{"compound": "rocksalt VC(001) surface", "system": "22.6 Å film", "measured": "VC (Fm-3m): mean surface energy 1.35 J/m²", "method": "r2SCAN", "surface energy [J/m²]": 1.3}
{"compound": "NiCo2Ir(110) surface", "space_group": "Pmmm", "system": "6.3 Å film", "method": "CHGNet 0.3.0 (machine-learned potential)", "remark": "not the ground state", "surface energy [J/m²]": 1.5}
{"compound": "C40 TaSi2", "space_group": "P6222", "system": "(0001) surface, 6.6 Å film", "method": "vdW-DF-cx", "remark": "doubtful: it includes the strain energy of another functional's geometry", "surface energy [J/m²]": 2.7}
{"compound": "chalcopyrite SnZnAs2(110) surface", "system": "10.3 Å film", "method": "MACE-MPA-0 (machine-learned potential)", "surface energy [J/m²]": 0.5}
{"compound": "SnRb2F6(10-10) surface", "space_group": "P-3m1", "system": "21.4 Å film", "method": "PBE", "surface energy [J/m²]": 0.2}
{"compound": "AlB2-type NbB2(11-20) surface", "space_group": "P6/mmm", "system": "7.7 Å film", "method": "SevenNet-l3i5 (machine-learned potential)", "surface energy [J/m²]": 2.0}
{"compound": "AlB3P2As2(11-20) surface", "space_group": "R3m", "system": "5.1 Å film", "method": "PBE+D3(BJ)", "remark": "doubtful: it includes the strain energy of another functional's geometry", "surface energy [J/m²]": 1.5}
{"compound": "B1 ScN(001) surface", "system": "11.2 Å film", "method": "PW91", "remark": "doubtful: it includes the strain energy of another functional's geometry", "surface energy [J/m²]": 1.2}
{"compound": "AgAu2(0001) surface", "space_group": "P-3m1", "system": "7.0 Å film", "method": "r²SCAN+rVV10", "remark": "doubtful: it includes the strain energy of another functional's geometry", "surface energy [J/m²]": 1.0}
{"compound": "Nb5CN4", "space_group": "I4/m", "system": "(001) surface, 6.6 Å film", "method": "PET-OMat-S (machine-learned potential)", "surface energy [J/m²]": 1.0}
{"compound": "Ge2SeTe(010) surface", "space_group": "Cm", "system": "8.1 Å film", "method": "r2SCAN", "surface energy [J/m²]": 0.3}
{"compound": "β-Si3N4(0001) surface", "system": "7.3 Å film", "measured": "Si3N4 (phase not stated): mean surface energy 1.8 J/m² (clean powder)", "method": "LDA", "remark": "doubtful: it includes the strain energy of another functional's geometry", "surface energy [J/m²]": 3.1}